r²SCAN on HSE06 geometries gives zinc incorporated on the yttrium sublattice in cubic Y2O3 (Ia-3, cubic) (charge +2, spin 3/2, on the Y site with 6 O at a mean 2.28 Å, about C3 symmetry, nucleus: Y with 6 O at 2.20 to 2.39 Å, 2.39 Å from the atom with the most spin, mean of 3 alike) (remark: a lower, rearranged state exists; the ground state is unsure; the isotropic part lacks core polarization) an isotropic ⁸⁹Y hyperfine coupling a of 2.36 MHz and an axial ⁸⁹Y hyperfine coupling b (A∥ = a + 2b) of -0.43 MHz.